Simulation summary

| formula | method | remark | activation barrier relative to the adsorbed reactant [eV] | TS energy vs. gas-phase reactant [eV] |
|---|---|---|---|---|
| *CH2CHCCH → *CH2CHCC + *H over Ru(10-15) | rev-vdW-DF2 | this method missed its lab check | 0.21 | -3.97 |